DFT results

Task: estimate the r²SCAN+rVV10 result for one Bi atom on free-standing graphene with a divacancy whose 4 rim atoms are replaced by N and O in turn (remark: this method missed its lab check; may not be converged).
Answer: binding energy at the most stable site, relative to the free atom (positive = bound) 0.36 eV, energy relative to bulk Bi at its deepest site 2.19 eV and energy of the lowest-energy site referenced to the adatom on the pristine sheet -0.18 eV

Q: What does PBEsol on HSE06 geometries give for a Si dangling bond (backed by two Si and one O) with As in place of the Si (charge 0; 0.5 Å into the Si from the Si/SiO2 interface at the channel's upper face; nearest its centre are As at 0.0 Å, O at 1.8 Å and Si at 2.4 Å) in a stack of HfO2/SiO2/(001) Si heterostructure (remark: atoms' shifts narrowly missed their lab check; one small model of the interface)?
A: The defect-induced initial-state O 1s core-level shift for one atom 3.6 Å from the defect center is 0.01 eV, the defect-induced initial-state Si 2p core-level shift for one atom 3.7 Å from the defect center is 0.01 eV, the mean initial-state Si 2p core-level shift (CLS) in binding energy due to the defect for 2 atoms at 3.8 Å from its centre is 0.02 eV, the mean initial-state Si 2p core-level shift (CLS) in binding energy due to the defect for 4 atoms at 3.9 Å from its centre is 0.01 eV and the defect-induced initial-state O 1s core-level shift for one atom 3.9 Å from the defect center is 0.01 eV.